First-principles data

1. monoclinic Fr5Br2I3 in C2/m, no. 12: DFT-HSE06 mean separation ⟨d⟩ between bromine and its 6 closest neighbors 3.803 Å